Computed values

hybrid DFT (HSE06) run on O vacancy with added F near the amorphous Al2O3/amorphous In3GaZn2O8 interface, 2.6 Å deep in a-In3GaZn2O8, measured from interface 1 (remark: one site in one model; the defect moves or rebonds away from this site; a lower structure may be missing; not checked against measurements) finished: binding energy E_b referenced to an isolated F atom, positive for a bound state, for the Fermi level at the valence band maximum of amorphous In3GaZn2O8 = 2.96 eV, energy required to remove the F atom to a free atom, with the Fermi level at midgap of amorphous In3GaZn2O8 = 4.09 eV
DFT (PBEsol) run on TiO2:Hf (rutile, 3 Hf_Ti in 8 f.u.), single Imm2 quasirandom structure, fully optimized at zero pressure, rutile prototype axes, a ≤ b (remark: not checked against measurements; the cell is polar, so this may be a frozen ferroelectric's response; undoped rutile TiO2 comes out much too soft; includes local shifts around the defects) finished: ionic polarization calculated from formal charges = 15.2 μC cm⁻²